* cubic AlMo2Mn (space group F-43m, No. 216): DFT-PBEsol (remark: not the ground state) calculated band gap 0.00 eV
* tetragonal NiAu4 (space group I4/mmm, No. 139): DFT-HSE06 calculated band gap 0.00 eV